DFT results

With r2SCAN with HSE06 band edges, we obtain for N on O's site in BaSi2O5 (C2/c) (site 8f at 0.24 0.44 0.78) a (0/+) charge transition level above the VBM of 0.87 eV, a (0/+) charge transition level below the CBM of 5.70 eV, a (-/0) charge transition level above the VBM of 2.64 eV and a (-/0) charge transition level below the CBM of 3.93 eV.
With r2SCAN with HSE06 band edges, we obtain for Ga-site Cr (Cr_Ga) in monoclinic Ga2O3 (lattice site 4i, frac. coords [0.34, 0, 0.19]) a (+/2+) charge transition level above the VBM of 0.59 eV, a (+/2+) charge transition level below the CBM of 3.59 eV, a (0/+) charge transition level above the VBM of 1.67 eV and a (0/+) charge transition level below the CBM of 2.51 eV.